| Formula | Case | Method | Remark | log10 of the net turnover frequency in s⁻¹ at 150 °C, neglecting competing reactions | log10 of the net turnover frequency in s⁻¹ at 250 °C, neglecting competing reactions | log10 of the net turnover frequency in s⁻¹ at 350 °C, neglecting competing reactions |
|---|---|---|---|---|---|---|
| amorphous SiO2 with 4.1 OH per nm² | reaction [C7H17NO2Si]H* + Hf(NMe2)4 → [C7H17NO2Si]Hf(NMe2)3* + HNMe2 (Hf(NMe2)4 = tetrakis(dimethylamido)hafnium) at a full inhibitor layer of (3-aminopropyl)triethoxysilane (bound by APTES + H* → SiC7H18NO2* + C2H6O; 1.4 per nm²), 1.45 nm² cell, gas at 10 Pa | transition-state theory on r2SCAN+rVV10 | not checked against measurements; a higher saddle may lie on the way; one patch of a glass that a learned potential made; the slab has a lower form; with estimated vibrations | 0.7 | 0.1 | -0.4 |